Calculated properties

transition state of the gas-phase insertion Pt(MeCp)(CH3)3 + SiHCl → Pt(SiHClCH3)(MeCp)(CH3)2, along the singlet reaction coordinate by ωB97X-D3(BJ) => breaking Pt–C bond length 2.10 Å, Mayer bond index of the breaking Pt···C bond 0.87, length of the developing platinum–silicon bond 2.52 Å, Mayer bond order (MBO) of the Pt–Si bond being formed 0.56, length of the developing silicon–carbon bond 2.71 Å, Mayer bond order (MBO) of the Si–C bond being formed 0.19
transition state of the gas-phase ligand exchange PtH(CH3)(cod) + BH3 → PtH2(cod) + BH2CH3, singlet path; cod: 1,5-cyclooctadiene by ωB97X-D3(BJ) => breaking Pt–C bond length 2.11 Å, Mayer bond index of the breaking Pt···C bond 0.77, breaking B–H bond length 1.22 Å, Mayer bond index of the breaking B···H bond 0.87, length of the developing platinum–hydrogen bond 2.29 Å, Mayer bond order (MBO) of the Pt–H bond being formed 0.05
gas-phase protolysis Pt(MeCp)(CH3)3 + (CH3)3CNH2 → Pt((CH3)3CNH)(MeCp)(CH3)2 + CH4 by ωB97X-D3(BJ) => distance between the Pt and C atoms of the reacting bond in the first reactant 2.05 Å, Mayer's bond order for the reacting platinum-carbon bond in the first-listed reactant 0.95, q(Pt) (Hirshfeld, reactant 1) 0.49 e, R_H–N (reacting bond in reactant 2) 1.02 Å, H-N Mayer BO (reacting bond, reactant 2) 0.99